Task: estimate the DFT (r2SCAN) result for melt-quenched amorphous SiAlOx (Si:Al = 64:36) (remark: a learned potential made the glass).
Answer: formation energy -2.946 eV/atom

Task: estimate the r2SCAN with HSE06's shift result for melt-quenched amorphous SnZnMgOx (Sn:Zn:Mg = 43:35:22) (remark: a learned potential made the glass).
Answer: refractive index at 633 nm 2.000

Q: What does DFT (r2SCAN) give for melt-quenched amorphous AlLaTiOx (Al:La:Ti = 67:24:9) (remark: a learned potential made the glass)?
A: The static dielectric constant is 13.1.

Task: estimate the r2SCAN+rVV10 result for amorphous Sn69In22Si9 oxide (remark: a learned potential made the glass).
Answer: density 6.288 g/cm³, Young's modulus 116 GPa, mean coordination of the cations 5.63, mean bond length 2.058 Å and formation energy -1.86 eV/atom

Task: estimate the DFT (r2SCAN) result for melt-quenched amorphous Sn-Ga-In-O (cation ratio Sn:Ga:In = 79:13:8) (remark: a learned potential made the glass).
Answer: static dielectric constant 15.0

Q: What does DFT (r2SCAN) give for melt-quenched amorphous Si0.875N0.125:H (12 at.% H, 2.346 g/cc) (remark: a learned potential made the glass)?
A: The static dielectric constant is 17.1.

Task: estimate the r2SCAN+rVV10 result for melt-quenched amorphous Ge–Sb–S (13 at.% Ge, 16 at.% Sb and 71 at.% S) (remark: a learned potential made the glass).
Answer: density 3.164 g/cm³, Young's modulus 16.9 GPa, mean coordination 2.47, mean bond length 2.317 Å and formation energy -0.167 eV/atom

Q: What does r2SCAN with HSE06's shift give for melt-quenched amorphous In–Ge–Se (16 at.% In, 20 at.% Ge and 64 at.% Se) (remark: a learned potential made the glass)?
A: The refractive index at 1550 nm is 2.636.

Task: estimate the r2SCAN+rVV10 result for melt-quenched amorphous Ge–Sb–Se (27 at.% Ge, 40 at.% Sb and 33 at.% Se) (remark: a learned potential made the glass).
Answer: density 5.413 g/cm³, Young's modulus 31.6 GPa, mean coordination 3.02, mean bond length 2.643 Å and formation energy -0.0221 eV/atom

Task: estimate the DFT (r2SCAN) result for melt-quenched amorphous silicon magnesium aluminum oxide (Mg/(Si+Mg+Al) = 0.1, Al/(Si+Mg+Al) = 0.07) (remark: a learned potential made the glass).
Answer: static dielectric constant 4.21

Q: What does r2SCAN+rVV10 give for amorphous SiO$_{2}$-TiO$_{2}$ (molar ratio 92:8) (remark: a learned potential made the glass)?
A: The density is 2.273 g/cm³, the Young's modulus is 65.7 GPa, the mean coordination of the cations is 4.03, the mean bond length is 1.637 Å and the formation energy is -2.99 eV/atom.

Q: What does r2SCAN+rVV10 give for melt-quenched amorphous Hf-La-Zr-O-N (cation ratio Hf:La:Zr = 62:22:16, N/(N+O) = 0.11) (remark: a learned potential made the glass)?
A: The density is 8.204 g/cm³, the Young's modulus is 131 GPa, the mean coordination of the cations is 6.42, the mean bond length is 2.216 Å and the formation energy is -3.51 eV/atom.

Task: estimate the r2SCAN+rVV10 result for melt-quenched amorphous SiAlZnOx (Si:Al:Zn = 53:25:22) (remark: a learned potential made the glass).
Answer: density 2.928 g/cm³, Young's modulus 82.5 GPa, mean coordination of the cations 4.13, mean bond length 1.753 Å and formation energy -2.77 eV/atom

Task: estimate the DFT (r2SCAN) result for melt-quenched amorphous SrAlSiOx (Sr:Al:Si = 40:30:30) (remark: a learned potential made the glass).
Answer: static dielectric constant 9.19

Task: estimate the DFT (r2SCAN) result for melt-quenched amorphous Ga-In-Zn-O (cation ratio Ga:In:Zn = 36:36:28) (remark: a learned potential made the glass).
Answer: static dielectric constant 14.5

Q: What does r2SCAN with HSE06's shift give for melt-quenched amorphous As–Sb–Se (14 at.% As, 26 at.% Sb and 60 at.% Se) (remark: a learned potential made the glass)?
A: The refractive index at 1550 nm is 3.191.